At the B3LYP-D4/C-PCM with 12 explicit outer waters level, [Al(SO4)(H2O)5]+ in aqueous media (octahedral, singlet, ligand bound by 1 sulfuryl O; ligand, in any protonation state: sulfate) shows a mean bond length from Al to the ligand's sulfuryl O of 1.878 Å, a mean bond length from Al to water of 1.913 Å, a number of hydrogen bonds donated to the outer waters of 8 and a number of hydrogen bonds accepted from the outer waters of 3.